DFT results

Formula & System & Theory & Remark & Partial charge of the reacting Ti atom at the transition state from Bader analysis [e] & Partial charge of the reacting Mo atom at the transition state from Bader analysis [e] & Partial charge of the reacting Cl atom at the transition state from Bader analysis [e] \\
\hline
bare TiN(100) & reaction MoCl5 → MoCl4* + Cl* at a full inhibitor layer of octylphosphonic acid (bound by OctPO3H2 → PC8H18O3* + ½ H2; 5.0 per nm²), less one molecule per cell,, 1.78 nm² cell & r²SCAN+rVV10 & an unconfirmed saddle & 1.90 & 1.74 & -0.71 \\